* Ba1 O6 Sr1 Zr2 (P4/mmm), -1.5% biaxial strain in the (001) plane: SevenNet-0 (machine-learned potential) strain energy per atom 7.478 meV per atom, mean in-plane normal stress in the tension-positive convention -5.452 GPa
* ordered Cd0.5Mg0.5Cl2 (C2/m): PBE+D3(BJ) lowest optical phonon frequency at Γ (imaginary shown as negative) 69.93 cm-1, mean clamped-ion dielectric constant 3.181
* Hg2 Pb3 Te5 (C2/m), -2.4% biaxial strain in the (100) plane: MACE-MPA-0 (machine-learned potential) strain energy per atom 6.884 meV per atom, mean in-plane normal stress in the tension-positive convention -1.429 GPa
* Li2 Nb1 O6 Ta1 (R-3): DFT (LDA) calculated E_gap 2.88 eV
* As2 Sn1 Zn1 (P-4m2), on the lattice of ZnSnP2: optB88-vdW lowest optical phonon frequency at Γ (imaginary shown as negative) 42.96 cm-1
* Bi1 Ca1 Mg2 P1 (P3m1), +3.6% biaxial strain in the (11-20) plane, other dimensions held: DFT-PBEsol (remark: doubtful: the gap is so narrow that the bands may be inverted) orientationally averaged effective hole mass (harmonic average) 0.153 m₀
* Ni1 Pt1 Si2 (Pmn21), +0.5% uniaxial strain along [010]: DFT-PBEsol lattice parameter a 3.466 angstrom, cell parameter along the b axis 5.386 angstrom, lattice constant c 5.770 angstrom, density ρ 9.555 g cm⁻³, mean nearest-neighbor separation 2.345 angstrom, shortest Pt–neighbor distance in the first coordination shell 2.345 angstrom
* Al2 O6 Sn1 Sr1 (R32), at 12 GPa: DFT-PBEsol calculated Eg^dir 0.840 eV
* Ga2AsSb (P-4m2), at 1 GPa: WC density of electronic states g(E) within roughly 0.2 eV on either side of the Fermi level 0.395 states/eV per atom
* Ge1 Ni1 Pt1 Si1 (Pm), -0.75% uniaxial strain along [010]: DFT (LDA) calculated E_gap 0.00 eV
* Al1 Bi1 La1 O6 Sc1 (R3), +5.4% shear strain between [11-20] and [1-100]: DFT-PBE mean nearest-neighbor separation 2.039 angstrom, shortest La–neighbor distance in the first coordination shell 2.304 angstrom, first-shell La bond distance (max.) 2.357 angstrom
* C1 N2 Ta1 W2 (P3m1): LAK density of electronic states g(E) within roughly 0.2 eV on either side of the Fermi level 0.334 states/eV per atom
* Ag3 Co2 Cu11 (P3m1): vdW-DF density of electronic states g(E) within roughly 0.4 eV on either side of the Fermi level 0.464 states/eV per atom, spin polarization around the Fermi energy -36.66 %, largest local magnetic moment (spin contribution) 1.589 μB
* Cr1 Hf1 N1 (Cmmm): DFT-PBE density ρ 10.82 g cm⁻³, mean nearest-neighbor separation 2.050 angstrom, lattice parameter a 6.457 angstrom, cell parameter along the b axis 7.708 angstrom, lattice constant c 3.017 angstrom, average distance from the Cr site to its 3 nearest neighbors 1.966 angstrom
* Cd1 Mg1 O6 Sn2 (R3): DFT-PBE (remark: without LO-TO splitting) highest-frequency Γ mode without LO–TO splitting 589 cm-1
* Hg1 Mg5 O6 (C2/m): DFT-PBE electron band mass 0.30 m₀